OH-terminated α-cristobalite SiO2(101) bearing 4.9 single Si–OH groups per square nanometer, surface O atom (bonded to H and Si, and to Hf of the adsorbate; donating an H bond to O; level with the adsorbate-free surface's top heavy atom) beside the adsorbed product of the step Ge-O-H* + HfCl4 → Ge-O-HfCl3* + HCl (earlier: GeCl4 binds at O-H and loses Cl as HCl, then H2O replaces the grafted group's Cl with OH, releasing HCl (three times)), surface concentration Γ = 0.61 nm⁻² by r²SCAN ΔSCF on r²SCAN+rVV10 geometries (remark: its lab check passed, but had no case like this; the product may have lower forms) => O 1s BE (vs. E_vac of the adsorbate-free surface, one-point calibration to experiment) 539.56 eV, O 1s binding energy shift relative to the substrate peak 1.58 eV, initial-state part of BE(O 1s) − BE(substrate O 1s) 1.61 eV, ΔBE_final(O 1s) vs. substrate peak -0.03 eV